1. gaseous SiMe(OEt)2, name: diethoxo(methyl)silicon: ωB97M-V//ωB97X-D3(BJ) ΔE_relax (cation, neutral geometry → cation geometry) -1.55 eV, E(anion, optimized) − E(anion, neutral geometry) -0.72 eV
2. gaseous Zn(NiPr2), name: (diisopropylamido)zinc: ωB97M-V//ωB97X-D3(BJ) (remark: a ground state's spin is unsure; the ion is at best metastable) ΔE_relax (cation, neutral geometry → cation geometry) -0.25 eV
3. gaseous [AlMe2Cl]2, name: chlorodimethylaluminium dimer: ωB97M-V//ωB97X-D3(BJ) ΔE_relax (cation, neutral geometry → cation geometry) -0.87 eV
4. gaseous CF2Br, name: bromodifluoromethyl radical: ωB97M-V//ωB97X-D3(BJ) ΔE_relax (cation, neutral geometry → cation geometry) -1.42 eV, E(anion, optimized) − E(anion, neutral geometry) -1.48 eV
5. gaseous SiO2, name: silicon dioxide: ωB97M-V//ωB97X-D3(BJ) ΔE_relax (cation, neutral geometry → cation geometry) -0.15 eV, E(anion, optimized) − E(anion, neutral geometry) -0.49 eV
6. gaseous WBr4, name: tungsten tetrabromide: ωB97M-V//ωB97X-D3(BJ) ΔE_relax (cation, neutral geometry → cation geometry) -0.19 eV, E(anion, optimized) − E(anion, neutral geometry) -0.66 eV
7. gaseous WO, name: tungsten monoxide: ωB97M-V//ωB97X-D3(BJ) (remark: a ground state's spin is unsure) ΔE_relax (cation, neutral geometry → cation geometry) -0.02 eV, E(anion, optimized) − E(anion, neutral geometry) -0.08 eV
8. gaseous PtOCl2, name: dichlorooxoplatinum: ωB97M-V//ωB97X-D3(BJ) (remark: a ground state's spin is unsure; spin-contaminated; lacks the spin-orbit correction) ΔE_relax (cation, neutral geometry → cation geometry) -0.67 eV
9. gaseous Fe(CO)4, name: tetracarbonyliron: ωB97M-V//ωB97X-D3(BJ) (remark: a ground state's spin is unsure) ΔE_relax (cation, neutral geometry → cation geometry) -0.97 eV, E(anion, optimized) − E(anion, neutral geometry) -0.56 eV
10. gaseous PHCl, name: chlorohydridophosphorus: ωB97M-V//ωB97X-D3(BJ) ΔE_relax (cation, neutral geometry → cation geometry) -0.14 eV, E(anion, optimized) − E(anion, neutral geometry) -0.15 eV
11. gaseous AlMe(SiMe3), name: methyl(trimethylsilyl)aluminium: ωB97M-V//ωB97X-D3(BJ) ΔE_relax (cation, neutral geometry → cation geometry) -0.84 eV, E(anion, optimized) − E(anion, neutral geometry) -0.42 eV
12. gaseous WCl5(OH2), name: aquapentachlorotungsten: ωB97M-V//ωB97X-D3(BJ) (remark: a structure keeps a stray imaginary mode) ΔE_relax (cation, neutral geometry → cation geometry) -0.26 eV
13. gaseous CrS, name: chromium monosulfide: ωB97M-V//ωB97X-D3(BJ) (remark: spin-contaminated) ΔE_relax (cation, neutral geometry → cation geometry) -0.01 eV, E(anion, optimized) − E(anion, neutral geometry) 0.00 eV
14. gaseous GaH(OtBu), name: (tert-butoxo)hydridogallium: ωB97M-V//ωB97X-D3(BJ) ΔE_relax (cation, neutral geometry → cation geometry) -1.13 eV, E(anion, optimized) − E(anion, neutral geometry) -0.48 eV
15. gaseous SiH2(NMe2)2, name: bis(dimethylamino)silane: ωB97M-V//ωB97X-D3(BJ) ΔE_relax (cation, neutral geometry → cation geometry) -0.57 eV
16. gaseous Ir(thd)(CO), name: carbonyl(2,2,6,6-tetramethyl-3,5-heptanedionato)iridium: ωB97M-V//ωB97X-D3(BJ) ΔE_relax (cation, neutral geometry → cation geometry) -0.16 eV, E(anion, optimized) − E(anion, neutral geometry) -0.45 eV
17. gaseous SiMe(CF3), name: methyl(trifluoromethyl)silicon: ωB97M-V//ωB97X-D3(BJ) ΔE_relax (cation, neutral geometry → cation geometry) -0.48 eV, E(anion, optimized) − E(anion, neutral geometry) -0.17 eV
18. gaseous ZrF(NMe2), name: (dimethylamido)fluorozirconium: ωB97M-V//ωB97X-D3(BJ) (remark: a ground state's spin is unsure) ΔE_relax (cation, neutral geometry → cation geometry) -0.22 eV, E(anion, optimized) − E(anion, neutral geometry) -0.06 eV
19. gaseous As(O)H2, name: dihydridooxoarsenic: ωB97M-V//ωB97X-D3(BJ) (remark: spin-contaminated) ΔE_relax (cation, neutral geometry → cation geometry) -1.01 eV
20. gaseous Sb(NMe2), name: (dimethylamido)antimony: ωB97M-V//ωB97X-D3(BJ) (remark: a ground state's spin is unsure) ΔE_relax (cation, neutral geometry → cation geometry) -0.15 eV, E(anion, optimized) − E(anion, neutral geometry) -0.07 eV
21. gaseous RuI2(CO), name: carbonyldiiodoruthenium: ωB97M-V//ωB97X-D3(BJ) (remark: a ground state's spin is unsure) ΔE_relax (cation, neutral geometry → cation geometry) -0.19 eV
22. gaseous Hf(SH)4, name: tetrakis(sulfanyl)hafnium: ωB97M-V//ωB97X-D3(BJ) ΔE_relax (cation, neutral geometry → cation geometry) -0.76 eV, E(anion, optimized) − E(anion, neutral geometry) -0.54 eV
23. gaseous ZnMeF, name: fluoro(methyl)zinc: ωB97M-V//ωB97X-D3(BJ) ΔE_relax (cation, neutral geometry → cation geometry) -0.64 eV
24. gaseous SeOF4, name: tetrafluorooxoselenium: ωB97M-V//ωB97X-D3(BJ) ΔE_relax (cation, neutral geometry → cation geometry) -0.96 eV, E(anion, optimized) − E(anion, neutral geometry) -2.04 eV
25. gaseous AlBr3, name: aluminium tribromide: ωB97M-V//ωB97X-D3(BJ) ΔE_relax (cation, neutral geometry → cation geometry) -0.49 eV, E(anion, optimized) − E(anion, neutral geometry) -1.18 eV
26. gaseous SiH3Et, name: ethylsilane: ωB97M-V//ωB97X-D3(BJ) ΔE_relax (cation, neutral geometry → cation geometry) -1.02 eV
27. gaseous SeOBr, name: bromooxoselenium: ωB97M-V//ωB97X-D3(BJ) ΔE_relax (cation, neutral geometry → cation geometry) -0.17 eV
28. gaseous RhCp(chd), name: (1,3-cyclohexadiene)(cyclopentadienyl)rhodium: ωB97M-V//ωB97X-D3(BJ) ΔE_relax (cation, neutral geometry → cation geometry) -0.58 eV
29. gaseous C6H5Br, name: bromobenzene: ωB97M-V//ωB97X-D3(BJ) ΔE_relax (cation, neutral geometry → cation geometry) -0.17 eV
30. gaseous TaCl(NH2), name: amidochlorotantalum: ωB97M-V//ωB97X-D3(BJ) (remark: a ground state's spin is unsure; spin-contaminated) ΔE_relax (cation, neutral geometry → cation geometry) -0.27 eV, E(anion, optimized) − E(anion, neutral geometry) -0.11 eV
31. gaseous VH3, name: vanadium trihydride: ωB97M-V//ωB97X-D3(BJ) (remark: spin-contaminated) ΔE_relax (cation, neutral geometry → rearranged cation geometry) -2.78 eV
32. gaseous HfEt(NMe2)2, name: bis(dimethylamido)(ethyl)hafnium: ωB97M-V//ωB97X-D3(BJ) ΔE_relax (cation, neutral geometry → rearranged cation geometry) -0.49 eV